Computed values

We ran DD-PBE0 on a single N-for-O substitution in an amorphous oxide with cation composition In:Ga:Zn = 10:1:1 (on the O site with neighbors In (2.08 Å), Zn (2.09 Å), In (2.11 Å) and In (2.52 Å) in the pristine host) (remark: a learned potential made the glass; not checked against measurements, and a related check on crystals missed; a single hole may be bound too weakly; one site in one model; may include the glass's own relaxation) and found that its donor level (+1/0) below E_c is 0.43 eV, its acceptor level (0/-1) below E_c is 0.97 eV, its donor level (+1/0) above E_v is 2.19 eV and its acceptor level (0/-1) above E_v is 1.65 eV.